## InGaZnO4 (amorphous, low density, 4.75 g/cm³), Zn atom (neighbours O at 1.85, 1.86 and 2.00 Å; nearest metal Ga at 3.13 Å; 4.3 Å from the defect) at interstitial H (charge 0; as H on metal; nearest metals In at 1.8 Å, Ga at 3.0 Å, Ga at 3.6 Å, Zn at 3.6 Å and Zn at 4.3 Å)
r2SCAN meta-GGA results
remark: a learned potential made the glass; the structure isn't a minimum in HSE06; this form is never the stable one in HSE06
net s spin on the atom (in its PAW sphere): -0.003 electrons
net p spin on the atom (in its PAW sphere): 0.003 electrons
net d spin on the atom (in its PAW sphere): 0.018 electrons